Calculated properties

Al2Ti (Cmmm, orthorhombic), Ti_Al center, 2-fold site of point symmetry mmm, lowest such form found, a axis shorter than b axis / PBEsol + dilute-defect thermodynamics with r2SCAN vibrations (remark: not checked against measurements) / log10 of the equilibrium concentration per lattice site at 400 °C (stoichiometric crystal): -8.2 / log10 of the equilibrium concentration per lattice site at 400 °C (0.2 at.% excess Al): -13.6 / log10 of the equilibrium concentration per lattice site at 400 °C (0.2 at.% excess Ti): -2.7
Ta2Si (I4/mcm), Ta on Si's site / r2SCAN + dilute-defect thermodynamics with r2SCAN vibrations (remark: not checked against measurements) / log10 of the equilibrium concentration per lattice site at 400 °C (stoichiometric crystal): -25.0 / log10 of the equilibrium concentration per lattice site at 400 °C (0.2 at.% excess Si): -41.3 / log10 of the equilibrium concentration per lattice site at 400 °C (0.2 at.% excess Ta): -2.7
PtAl (P213, cubic), v_Al center / RPBE + dilute-defect thermodynamics with r2SCAN vibrations (remark: the same calculation in r2SCAN missed its lab check on diffusion in compounds) / log10 of the equilibrium concentration per lattice site at 400 °C (stoichiometric crystal): -10.7 / log10 of the equilibrium concentration per lattice site at 400 °C (0.2 at.% excess Al): -16.4 / log10 of the equilibrium concentration per lattice site at 400 °C (0.2 at.% excess Pt): -7.0
OsAl (Pm-3m, cubic), v_Os center / r2SCAN + dilute-defect thermodynamics with r2SCAN vibrations (remark: this method missed its lab check on diffusion in compounds; uses lower magnetic states in which it wasn't relaxed) / log10 of the equilibrium concentration per lattice site at 400 °C (stoichiometric crystal): -10.5 / log10 of the equilibrium concentration per lattice site at 400 °C (0.2 at.% excess Al): -8.6 / log10 of the equilibrium concentration per lattice site at 400 °C (0.2 at.% excess Os): -12.3
LaSi2 (I41/amd, tetragonal), Si_i center, non-split, open-site interstitial, lowest E_f of those found / r2SCAN + dilute-defect thermodynamics with r2SCAN vibrations (remark: not checked against measurements) / log10 of the equilibrium concentration per lattice site at 400 °C (stoichiometric crystal): -16.9 / log10 of the equilibrium concentration per lattice site at 400 °C (0.2 at.% excess La): -20.5 / log10 of the equilibrium concentration per lattice site at 400 °C (0.2 at.% excess Si): -15.1
TiSi (Pnma), interstitial Si, in an open site, not as a dumbbell, lowest such form found / RPBE + dilute-defect thermodynamics with r2SCAN vibrations (remark: not checked against measurements) / log10 of the equilibrium concentration per lattice site at 400 °C (stoichiometric crystal): -28.0 / log10 of the equilibrium concentration per lattice site at 400 °C (0.2 at.% excess Si): -18.5 / log10 of the equilibrium concentration per lattice site at 400 °C (0.2 at.% excess Ti): -37.7
Mo3Al (Pm-3n, cubic), Al_Mo center / r2SCAN + dilute-defect thermodynamics with r2SCAN vibrations (remark: not checked against measurements) / log10 of the equilibrium concentration per lattice site at 400 °C (stoichiometric crystal): -9.4 / log10 of the equilibrium concentration per lattice site at 400 °C (0.2 at.% excess Al): -2.7 / log10 of the equilibrium concentration per lattice site at 400 °C (0.2 at.% excess Mo): -16.0
OsSi (Pm-3m, cubic), Si_i center, non-split, open-site interstitial, lowest E_f of those found / PBEsol + dilute-defect thermodynamics with r2SCAN vibrations (remark: not checked against measurements; uses lower magnetic states in which it wasn't relaxed) / log10 of the equilibrium concentration per lattice site at 400 °C (stoichiometric crystal): -48.7 / log10 of the equilibrium concentration per lattice site at 400 °C (0.2 at.% excess Os): -55.1 / log10 of the equilibrium concentration per lattice site at 400 °C (0.2 at.% excess Si): -42.4